Simulation summary

vdW-DF2 run on monoclinic MgWSe4 (space group P2/c) finished: computed electronic band gap = 0.00 eV
PBEsol run on tetragonal BaLaCa2Pt (space group P4/mmm) finished: lowest optical phonon frequency at Γ (imaginary shown as negative) = 39.31 cm^-1
MACE-MPA-0 (machine-learned potential) run on Zr4Ta4HgAu3 (space group I4mm) (remark: without LO-TO splitting) finished: highest optical phonon frequency at Γ = 176 cm^-1
r2SCAN run on trigonal ordered AlP0.5Sb0.5 (space group P3m1), +3% uniaxial strain along [11-20] finished: computed smallest direct gap = 0.472 eV
SevenNet-0 (machine-learned potential) run on tetragonal DyTi2Co2 (space group I4/mmm) (remark: doubtful: it relaxed to a cell whose proportions differ from the given one's by over 8%; without LO-TO splitting) finished: highest optical phonon frequency at Γ = 236 cm^-1
LDA run on tetragonal CsZn4BiAs2 (space group P4/mmm), +2% uniaxial strain along [001] finished: volume per atom = 23.7 Å³/atom
r2SCAN run on In2SnSe (space group I-42d) finished: volume per atom = 33.1 Å³/atom
r2SCAN run on trigonal Sn5Ge4C3 (space group P3m1) finished: volume per atom = 20.1 Å³/atom
PBEsol run on cubic Mg2NiPd (space group Fm-3m), on the lattice of Mg2NiCu (remark: without LO-TO splitting) finished: highest optical phonon frequency at Γ = 318 cm^-1
r²SCANh run on monoclinic SrAlSiN3 (space group P2_1) finished: computed electronic band gap = 4.57 eV
HSE12s run on SrAg2Ga2 (space group I4/mmm) (remark: without LO-TO splitting) finished: highest optical phonon frequency at Γ = 193 cm^-1
B1WC run on GaAl3As3Sb (space group P3m1), +2.4% biaxial strain in the (0001) plane, other dimensions held finished: computed smallest direct gap = 0.833 eV, E(ε) − E(0) = 13.72 meV per atom, direction-averaged in-plane stress σ_ip (positive for tension) = 3.729 GPa
SevenNet-0 (machine-learned potential) run on monoclinic ordered CdS0.25Se0.25Te0.5 (space group Cm) finished: volume per atom = 32.1 Å³/atom
HSE06 run on MgHg3S2SeTe (space group Cm) finished: computed electronic band gap = 0.46 eV
HSE06+D3(BJ) run on monoclinic ZrTa3Si3GeTe4 (space group Cm) finished: E_f = -0.60 eV per atom
PET-OMat-S (machine-learned potential) run on Zn3Sn (space group R-3m) finished: B_0 = 52 GPa